DFT-PBE gives VFeSb [F$\bar{4}$3m, cubic] (remark: doubtful) a heat of formation of -0.2 eV per atom.
revPBE predicts that MgGeSSe [R3m, rhombohedral] has a heat of formation of -0.7 eV per atom.
PBEsol+D3(BJ) predicts that Ca2ZnP2 [I4/mmm] has a heat of formation of -0.8 eV per atom.
TPSS gives Li$_{2}$TaNbO$_{6}$ [R3, rhombohedral] (remark: doubtful: it includes the strain energy of another functional's geometry) a heat of formation of -2.7 eV per atom.
DFT-PBE gives Ho$_{2}$Ni$_{12}$As$_{7}$ [P$\bar{6}$, hexagonal] a heat of formation of -0.5 eV per atom.
DFT-PBEsol gives disilver sulfide (Ag$_{2}$S) [Cmcm, orthorhombic] (optimized starting from the Cmc2_1 phase) a heat of formation of 0.0 eV per atom. As measured, Ag2S (α) has a formation enthalpy of -33 kJ/mol (298.15 K).
SevenNet-l3i5 (machine-learned potential) gives Ti$_{2}$N$_{2}$O [Cmc2$_{1}$, orthorhombic] a heat of formation of -1.9 eV per atom.
DFT-PBEsol predicts that La$_{3}$LuO$_{6}$ [P3m1, trigonal] has a heat of formation of -3.5 eV per atom.
DFT (LDA) predicts that Ta4CN3 [P-3m1] (remark: doubtful: it includes the strain energy of another functional's geometry) has a heat of formation of -1.2 eV per atom.
MACE-MPA-0+D3(BJ) (machine-learned potential) predicts that Zr$_{2}$SSe$_{3}$ [P3m1, trigonal] has a heat of formation of -1.4 eV per atom.
DFT-r2SCAN predicts that GeZrO4 [Pmn21] has a heat of formation of -2.7 eV per atom.
rVV10 gives GST-124 (GeSb$_{2}$Te$_{4}$) [I$\bar{4}$m2, tetragonal] a heat of formation of 0.0 eV per atom. In the lab, GeSb2Te4 (layered tetradymite-like, R-3m) shows a formation enthalpy of -79.14 kJ/mol (298 K, silver-saturated, extrapolated from 455-505 K, EMF of galvanic cells).